{"compound": "amorphous In-Zn oxide (In:Zn = 5:1)", "system": "O atom (bonded to 4 In; 3.36 Å from the defect) at interstitial H (charge -1; as a hydroxyl; nearest metals In at 2.5 Å, In at 2.5 Å, In at 2.6 Å, In at 2.9 Å and In at 2.9 Å)", "method": "HSE06 on r2SCAN geometries", "remark": "such values missed their lab check; a learned potential made the glass; the structure isn't a minimum in HSE06; it may ionize in a larger cell; metals trap two of the electrons, and in HSE06 such forms are almost never as stable as charge +1; includes a lasting rearrangement of the glass", "nuclear quadrupole coupling constant C_Q of ¹⁷O [MHz]": 2.73}
{"compound": "gaseous P(SH)2", "system": "name: bis(sulfanyl)phosphorus", "method": "binary-encounter-Bethe (BEB) theory on Hartree-Fock orbitals with an ωB97M-V threshold", "remark": "this method missed its lab check", "maximum total electron ionization cross section σ_max [Å²]": 11.6}
{"compound": "initially bare anatase TiO2(001), after adsorbing 10.9 HF per nm²", "system": "1.28 nm² cell", "method": "r2SCAN+rVV10", "remark": "a rebuilt layer, which a real surface needn't reach; the starting surface has a lower form", "average Bader charge before modification on lifted surface O bonded to 2 added H [e]": -1.12, "Bader charge after modification (mean), lifted surface O bonded to 2 added H [e]": -1.20}
{"compound": "Ni3Al", "space_group": "No. 221", "system": "bound He–vacancy pair, with the vacancy on the Ni site,, He next to 4 Al and 8 Ni", "method": "r2SCAN", "remark": "run without spin, though r2SCAN would give the crystal moments", "smallest ħω of the three localized He modes in a rigid host lattice [meV]": 51, "energy quantum of the second-highest of the three localised helium vibrations with the host held fixed [meV]": 56, "vibrational quantum hν of He in a rigid host (stiffest of three modes) [meV]": 56}
{"compound": "Si(100)-(2×1), with one H on each dimer atom", "system": "etch step (*Si)2(*SiH)SiH + Br(g) → (*Si)2(*SiH)Si• + HBr(g) (Br• taking H), 1.18 nm² cell", "method": "RPBE//r2SCAN+rVV10", "remark": "not checked against measurements; the product is barely a minimum", "desorption energy of the gas-phase product [eV]": 0.05}
{"compound": "an extra Ag atom in amorphous SiOCN with 11% H", "system": "charge +1, mean over cells", "method": "PBEsol on r2SCAN geometries", "remark": "not checked against measurements; the glass is a bond-switching model", "migration barrier over 10 Å from the lowest-energy site [eV]": 0.87}
{"compound": "monoclinic ZrO2", "space_group": "No. 14", "system": "F–Nb complex (F_i–Nb_Zr), charge -1, spin 1/2, about C1 symmetry, nucleus: Zr with 7 O at 2.06 to 2.24 Å, 3.42 Å from the atom with the most spin", "method": "DD-PBE0 on HSE06 geometries", "∫(ρ↑ − ρ↓) dV over the atom's Voronoi cell [electrons]": 0.006}
{"compound": "shorted FeCAP made of (001)-oriented Pca21 Hf0.5Zr0.5O2 and Mo(110) electrodes", "system": "8 cation planes thick, ordered alloy, bcc Mo strained to fit the film, abrupt single-domain model, polarization counted from cubic fluorite, with Hf in place of all the outermost cations at its top interface, at the top electrode", "method": "PBEsol on r2SCAN+rVV10 geometries", "remark": "the same calculation in r2SCAN+rVV10 missed its lab check; includes any change in the interface's bonding", "electron barrier with polarization pointing away from the electrode minus that with it pointing toward the electrode [eV]": 0.02}
{"compound": "oxygen vacancy in amorphous mixed In–Zn oxide, metal ratio In:Zn = 1:1", "system": "mean over sites", "method": "DD-PBE0 + transition-state theory with r2SCAN prefactors", "remark": "a learned potential made the glass; not checked against measurements; only 8 of 28 sites gave a value; in r2SCAN it would probably ionise first at most sites; a larger cell would probably lower r2SCAN's barrier at most sites", "log10 rate constant (s⁻¹) at 100 °C for the lowest-barrier vacancy migration step, q = 0": -12.0, "log10 rate constant (s⁻¹) at 250 °C for the lowest-barrier vacancy migration step, q = 0": -4.7, "log10 rate constant (s⁻¹) at 400 °C for the lowest-barrier vacancy migration step, q = 0": -0.6}
{"compound": "a-HfO2/a-In2O3 interface with a nearby oxygen vacancy", "system": "0.6 Å into the amorphous In2O3 from interface 1, at a site bonded to 1 Hf + 2 In", "method": "HISS", "remark": "one site in one model; shallow levels aren't counted; a lower state of another sort isn't counted; a lower structure may be missing", "energetically favored charge state with the Fermi level at the top of the valence band of amorphous In2O3 [e]": 2, "equilibrium defect charge in the n-type limit, EF = EC of amorphous In2O3 [e]": 0.00}
{"compound": "amorphous-phase Ga2O3", "system": "Ga atom (bonded to 4 O; 2.52 Å from the defect) at interstitial H (charge +1; as a hydroxyl; nearest metals Ga at 2.3 Å, Ga at 2.3 Å, Ga at 2.5 Å, Ga at 2.5 Å and Ga at 3.1 Å)", "method": "r2SCAN", "remark": "such values missed their lab check; a learned potential made the glass", "⁷¹Ga quadrupole coupling C_Q (eQV_zz/h) [MHz]": 6.7, "EFG asymmetry parameter η": 0.51}
{"compound": "Ru", "space_group": "No. 194", "system": "ordered alloy formed by replacing 1 out of every 16 Ru atoms with Os, neutral Ru15Os cell of symmetry P-6m2, in tension along [0001], other stresses relaxed", "method": "RPBE", "remark": "not checked against measurements; earlier instabilities weren't tested; the pure host has one before its peak; too small to tell from the k-mesh's error", "solute-induced relative change in the host's ideal strength in tension [%]": -1.3}
{"compound": "InGaZnO4", "space_group": "No. 10", "system": "technetium incorporated on the gallium sublattice, Ga and Zn ordered in rows, charge 0, spin 2, about Cs symmetry, nucleus: Zn with 4 O at 1.97 to 2.03 Å, 3.14 Å from the atom with the most spin, mean of 2 alike", "method": "HSE06", "remark": "the isotropic part lacks core polarization", "⁶⁷Zn principal hyperfine coupling constant (smallest in magnitude) [MHz]": 2.33, "intermediate-magnitude principal value of the ⁶⁷Zn hyperfine tensor [MHz]": 2.39, "zinc-67 hyperfine interaction along the principal axis of strongest coupling [MHz]": 2.83}
{"compound": "HCHO* → CH2* + O* on acac-precovered Mo(110) (2.3 acac/nm²)", "system": "1.75 nm² cell, acac: acetylacetonate", "method": "harmonic transition-state theory on rev-vdW-DF2", "remark": "this method missed its lab check on clean surfaces' barriers; the layer rearranges into a lower form than its reference; the layer has a lower arrangement that the search missed", "log10(k_rev/s⁻¹) at 300 °C, per site at unit coverages": -6.7}
{"compound": "rock-salt MgO", "system": "vanadium on the Mg site, net spin 1 μB at charge +2 and 2 μB at charge +1", "method": "HSE06", "generalised configuration coordinate offset ΔQ between the +2 and +1 charge states [amu^½ Å]": 1.19, "largest shift in atomic position between the relaxed +2 and +1 charge states [Å]": 0.15}
{"compound": "chlorinated m-HfO2(-111), Cl areal density 9.2 × 10¹⁴ cm⁻²", "system": "reaction Hf* + 4 Cl* + 2 H2O(g) → Hf vacancy + HfCl2(OH)2(g) + 2 HCl(g) at a top Hf atom (originally bonded to 4 O and 3 Cl), 1.31 nm² cell", "method": "r2SCAN+rVV10", "remark": "this method missed its lab check on which materials etch; includes the strain of a crowded layer; may include a rearrangement of the surface", "ΔE_overall per atom removed [eV]": 2.07}
{"compound": "one He atom on free-standing graphene with a divacancy rebuilt as three pentagons and three heptagons", "method": "rev-vdW-DF2 on r2SCAN+rVV10 geometries", "remark": "r2SCAN+rVV10 missed its lab check on the few such cases measured; partly strain, at r2SCAN+rVV10's lattice constant", "relative energy of the membrane-crossing TS (free gas + sheet = 0) [eV]": 4.79, "ΔE‡ for passage through the sheet from the physisorption well [eV]": 4.81}
{"compound": "O-deficient, Al-doped monoclinic Hf0.25Zr0.75O2 (P21/c), 12.5% of cation sites holding Al and 3.12% of O sites empty for charge neutrality", "system": "stress-free, one quasi-random Zr21Hf7Al4O62 cell", "method": "HSE06 on r2SCAN+rVV10 geometries", "remark": "not checked against measurements; a more distorted form of the stress-free polar phase is lower", "ΔE_HOMO relative to the polar Pca2_1 phase, aligned at the anions [eV]": 0.00, "CBM relative to the polar Pca21 phase's CBM, anion-aligned [eV]": 0.00}
{"compound": "amorphous indium-zinc oxide (2:1 In:Zn)", "system": "O vacancy holding one H (charge 0; with one electron trapped on metals)", "method": "r2SCAN", "remark": "not checked against measurements; a learned potential made the glass; such forms are almost never the stable ones; most sites may ionize in a larger cell; some sites aren't minima in HSE06; some sites ionize in HSE06; some sites have a separate and much higher structure than the next lower charge's", "SD of the complete ESR hyperfine pattern from In, Ga and H (11-site average) [mT]": 299.2, "minimum standard deviation of the full EPR spectrum due to In, Ga and H hyperfine coupling among 11 sites [mT]": 162.2, "standard deviation σ of the entire electron paramagnetic resonance spectrum due to indium, gallium and hydrogen hyperfine splittings, largest of 11 sites [mT]": 497.5, "1σ spread of ΔB_rms for the full ESR pattern from In, Ga and H hyperfine splittings (11 sites) [mT]": 112.1}
{"compound": "Si vacancy with added 3 H near the interface of SiO2 on 4H-SiC(11-20)", "system": "2.3 Å into the 4H-SiC from interface 1", "method": "HSE06", "remark": "one site in one model; this method missed its lab check", "C-13 Fermi-contact coupling constant of the atom with the highest spin density, charge state 0 [MHz]": 84.5}
{"compound": "clean Rh(111)", "system": "C atom (bonded to 3 H and C; one of 2 alike) of intact adsorbed iPrOH, coverage 1.01 per nm²", "method": "RPBE ΔSCF on r2SCAN+rVV10 geometries", "remark": "not checked against measurements", "core-level C 1s binding-energy shift (relative to C bonded to 3 H and C in gaseous iPrOH, a mean over 2 such atoms, after adding the adsorbate-free surface's work function) [eV]": -1.09}
{"compound": "amorphous indium gallium zinc oxide with an atomic ratio of In:Ga:Zn = 1:1:4", "system": "Zn atom (neighbours O at 1.92, 1.95, 1.99 and 2.12 Å; nearest metal Ga at 2.87 Å; 2.28 Å from the defect) at an O vacancy with one H 2.2 Å away (charge 0; as H on metal; the missing O was bonded to 4 Zn; the metals nearest to the vacant site are Zn at 1.5 Å, Zn at 2.3 Å, Zn at 2.9 Å, Zn at 3.1 Å and Zn at 3.2 Å)", "method": "LAK on r2SCAN geometries", "remark": "not checked against measurements; a learned potential made the glass; it may ionize in a larger cell; the isotropic part lacks core polarization; this form is never the stable one in HSE06", "Fermi contact term a_iso for ⁶⁷Zn [MHz]": 8.6, "smallest-magnitude ⁶⁷Zn A-tensor principal component [MHz]": 6.3, "intermediate-magnitude principal value of the ⁶⁷Zn hyperfine tensor [MHz]": 6.9, "⁶⁷Zn HFC tensor principal value of greatest magnitude [MHz]": 12.7}
{"compound": "Ru2Al3", "space_group": "No. 139", "system": "Pt diffusion via vacancies, starting from Pt on Al's site and a vacancy of Al, whose lowest pair has Pt moved to Ru's site, rich limits set by the pure elements or spontaneous vacancies, ignoring other compounds", "method": "optB86b-vdW on r2SCAN geometries", "remark": "the same calculation in r2SCAN missed its lab check; an upper bound; diffusion in real samples may be far faster", "activation energy for diffusion including vacancy formation in the ruthenium-rich limit [eV]": 2.54, "activation energy for diffusion including vacancy formation in the aluminum-rich limit [eV]": 3.66}
{"compound": "zinc-blende GaAs", "space_group": "No. 216", "system": "Si–O complex (SiGa–OAs), charge +1, spin 1/2, about C1 symmetry, nucleus: Ga with 4 As at 2.45 to 2.46 Å, 4.08 Å from the atom with the most spin", "method": "r2SCAN on HSE06 geometries", "remark": "this charge is never the stable one; the isotropic part lacks core polarization; in a test radical the isotropic part was over 25% off the all-electron value", "⁶⁹Ga isotropic hyperfine coupling [MHz]": 107, "dipolar hyperfine coupling T(⁶⁹Ga) (A∥ = A_iso + 2T) [MHz]": 5.75}